## LiBaLaMoO6 in R3
TASK results
calculated TASK lowest direct band gap minus fundamental band gap: 0.03 eV